With scalar-relativistic MP2, we obtain for a single gas-phase pair of neutral Al and Tc atoms (head-on approach along the lowest potential curve found, at the stated c.m. energy) (remark: not checked against measurements; less sure, as one determinant describes the pair poorly) a distance of closest approach at 10 eV of 1.487 Å.
Calculations on a single gas-phase pair of neutral Cr and Ag atoms (head-on approach along the lowest potential curve found, at the stated c.m. energy) with scalar-relativistic r2SCAN (remark: not checked against measurements) yield a distance of closest approach at 1000 eV of 0.603 Å and a distance of closest approach at 3000 eV of 0.4213 Å.
Calculations on a single gas-phase pair of neutral B and Mn atoms (head-on approach along the lowest potential curve found, at the stated c.m. energy) with scalar-relativistic MP2 (remark: not checked against measurements; far from CCSD(T), as second order isn't enough) yield a distance of closest approach at 1 eV of 1.332 Å.
Calculations on a single gas-phase pair of neutral Ti and Rb atoms (head-on approach along the lowest potential curve found, at the stated c.m. energy) with scalar-relativistic Hartree-Fock (remark: not checked against measurements) yield a distance of closest approach at 3 eV of 2.265 Å, a distance of closest approach at 10 eV of 1.774 Å, a distance of closest approach at 30 eV of 1.429 Å, a distance of closest approach at 100 eV of 1.083 Å, a distance of closest approach at 300 eV of 0.818 Å and a distance of closest approach at 1000 eV of 0.561 Å.
Calculations on a single gas-phase pair of neutral Cu and Nb atoms (head-on approach along the lowest potential curve found, at the stated c.m. energy) with scalar-relativistic Hartree-Fock (remark: not checked against measurements) yield a distance of closest approach at 3 eV of 1.949 Å, a distance of closest approach at 10 eV of 1.601 Å, a distance of closest approach at 30 eV of 1.310 Å, a distance of closest approach at 100 eV of 1.035 Å, a distance of closest approach at 300 eV of 0.810 Å and a distance of closest approach at 1000 eV of 0.605 Å.
With scalar-relativistic r2SCAN, we obtain for a single gas-phase pair of neutral B and Nb atoms (head-on approach along the lowest potential curve found, at the stated c.m. energy) (remark: not checked against measurements) a distance of closest approach at 1 eV of 1.434 Å, a distance of closest approach at 3 eV of 1.362 Å, a distance of closest approach at 10 eV of 1.211 Å, a distance of closest approach at 30 eV of 1.024 Å, a distance of closest approach at 100 eV of 0.792 Å and a distance of closest approach at 300 eV of 0.577 Å.
Calculations on a single gas-phase pair of neutral Ne and Hf atoms (head-on approach along the lowest potential curve found, at the stated c.m. energy) with scalar-relativistic r2SCAN (remark: not checked against measurements; lacks spin-orbit coupling, which matters here) yield a distance of closest approach at 1 eV of 2.042 Å, a distance of closest approach at 3 eV of 1.747 Å, a distance of closest approach at 10 eV of 1.460 Å, a distance of closest approach at 30 eV of 1.211 Å, a distance of closest approach at 100 eV of 0.936 Å and a distance of closest approach at 300 eV of 0.713 Å.
With scalar-relativistic MP2, we obtain for a single gas-phase pair of neutral B and Sc atoms (head-on approach along the lowest potential curve found, at the stated c.m. energy) (remark: not checked against measurements) a distance of closest approach at 1000 eV of 0.3044 Å and a distance of closest approach at 3000 eV of 0.1793 Å.
Calculations on an isolated pair of neutral Li and Xe atoms (lowest electronic state found, head-on collision, by centre-of-mass energy) with scalar-relativistic ωB97M-V (remark: not checked against measurements) yield a distance of closest approach at 1 eV of 2.174 Å, a distance of closest approach at 3 eV of 1.832 Å, a distance of closest approach at 10 eV of 1.475 Å, a distance of closest approach at 30 eV of 1.136 Å, a distance of closest approach at 100 eV of 0.795 Å and a distance of closest approach at 300 eV of 0.555 Å.
With scalar-relativistic LDA, we obtain for a single gas-phase pair of neutral Co and Zr atoms (head-on approach along the lowest potential curve found, at the stated c.m. energy) (remark: not checked against measurements) a distance of closest approach at 1 eV of 1.460 Å, a distance of closest approach at 3 eV of 1.423 Å, a distance of closest approach at 10 eV of 1.332 Å, a distance of closest approach at 30 eV of 1.190 Å, a distance of closest approach at 100 eV of 0.986 Å and a distance of closest approach at 300 eV of 0.792 Å.
With scalar-relativistic ωB97M-V, we obtain for a single gas-phase pair of neutral C and Nb atoms (head-on approach along the lowest potential curve found, at the stated c.m. energy) (remark: not checked against measurements) a distance of closest approach at 1 eV of 1.287 Å, a distance of closest approach at 3 eV of 1.248 Å, a distance of closest approach at 10 eV of 1.153 Å, a distance of closest approach at 30 eV of 1.011 Å, a distance of closest approach at 100 eV of 0.808 Å and a distance of closest approach at 300 eV of 0.605 Å.
Calculations on a single gas-phase pair of neutral C and Os atoms (head-on approach along the lowest potential curve found, at the stated c.m. energy) with scalar-relativistic PBE0 (remark: not checked against measurements) yield a distance of closest approach at 300 eV of 0.643 Å, a distance of closest approach at 1000 eV of 0.4424 Å and a distance of closest approach at 3000 eV of 0.2948 Å.